- GdIrPt (Imma): r2SCAN meta-GGA shear modulus of elasticity 83 GPa, modulus of elasticity in tension 219 GPa
- Tl4TiTe4 (P21/c): HSE06 hybrid DFT calculated E<sub>gap</sub> 2.04 eV